Calculated properties

elementary step CH3CHC(O)CHCCHCHC* + * → CH3CHC(O)CHC* + CHCHC* on Ru(0001) / r2SCAN+rVV10//rev-vdW-DF2 (remark: not checked against measurements) / reaction energy relative to isolated adsorbed species, without coadsorbate interactions 0.13 eV
the reaction N2H4* → NH2NH* + H* on Mo(110) precovered with 1.1 PhEt per nm², 1.75 nm² cell, PhEt: ethylbenzene / r2SCAN+rVV10//rev-vdW-DF2 (remark: not checked against measurements) / reaction energy relative to isolated adsorbed species, without coadsorbate interactions -1.40 eV